First-principles data

a free-standing (-101) film of 8 cation layers cut from monoclinic (P21/c) ZrO2, at -1.5% biaxial strain, bare
functional: one-shot HSE06 on r2SCAN+rVV10 orbitals and geometries
remark: not checked against measurements
surface formation energy (mean of both faces, relative to the equally strained crystal): 1.34 J/m²
total energy minus that of the strain-free bulk P21/c structure: 367.2 meV per cation
energy of the corresponding bulk at the same strain with respect to unstrained monoclinic (P21/c) bulk: 8.0 meV per cation

a free-standing (001) film of 5 cation layers cut from tetragonal (P42/nmc) HfO2, indexed on a 3.6 × 3.6 × 5.2 Å cell, bare
functional: r2SCAN on r2SCAN+rVV10 geometries
remark: not checked against measurements; it may have no barrier to the lower form; only metastable
surface formation energy (mean of both faces): 1.48 J/m²
energy above the bulk monoclinic (P21/c) polymorph: 617.2 meV per cation
magnitude of the vacuum potential step across the slab: 0.01 eV

free-standing (011) slab of monoclinic (P21/c) Hf$_{0.5}$Zr$_{0.5}$O$_2$ with 8 cation layers, Hf and Zr alternating plane by plane, 2 surface O swapped for 2 F apiece on each side of a cell of area 38 Å²
functional: one-shot HSE06 on r2SCAN+rVV10 orbitals and geometries
remark: not checked against measurements
surface formation energy (mean of both faces, relative to the crystal and free HF and H2O at 0 K): -0.51 J/m²
ΔE vs. bulk m-phase (P21/c) and free HF and H$_2$O at 0 K: -150.5 meV per cation
formation energy of the F-substituted slab from the clean slab and HF with loss of H$_2$O, per O replaced by 2 F (negative if favourable): -2.417 eV
ionisation energy change ΔIE from the bare film (bulk band-edge reference, two-face average): 3.34 eV